CN₂OS₂ (space group P2₁2₁2₁, #19), at 1 GPa by HSE06+D3(BJ) => computed minimum direct band gap 3.593 eV
ZnTiSc₂N (space group P4/mmm, #123) by PBEsol+DMFT => largest long-lived d-shell local moment in the paramagnetic state 0.189 μ_B, largest instantaneous d-electron local moment 1.622 μ_B, mass enhancement m*/m 1.159
GaAlBaO₄ (space group Cc, #9) by GGA-PBEsol => computed Eg 3.5 eV
fct PtCo, +2.4% uniaxial deformation along [110] by r²SCAN => lowest optical phonon frequency at Γ (imaginary shown as negative) 143.8 1/cm